| Compound | Functional | Remark | Result |
|---|---|---|---|
| Mo/a-HfSiO4 | DFT (r2SCAN) | a learned potential made the glass | work function of the parted electrode 3.94 eV; unrelaxed work of separation 1.59 J/m² |
| Ca3Pt/a-Al2O3 | DFT (r2SCAN) | a learned potential made the glass | work function of the parted electrode 2.71 eV |
| Ir3Hf/a-Al2O3 | DFT (r2SCAN) | a learned potential made the glass | work function of the parted electrode 4.18 eV; unrelaxed work of separation 2.30 J/m² |
| PtSr/a-ZrO2 | DFT (r2SCAN) | a learned potential made the glass | work function of the parted electrode 2.60 eV; unrelaxed work of separation 2.28 J/m² |
| La3Ir on amorphous Al2O3 | DFT (r2SCAN) | a learned potential made the glass | work function of the parted electrode 2.60 eV |
| Au3Pt on amorphous HfSiO4 | DFT (r2SCAN) | a learned potential made the glass | work function of the parted electrode 5.27 eV; unrelaxed work of separation 0.381 J/m² |